Simulation summary

When rhombohedral ordered CaZr₀.₂₅Ti₀.₇₅O₃ (space group R3, No. 146) is calculated with r2SCAN, the net magnetic moment μ is 0.00 Bohr magnetons per atom.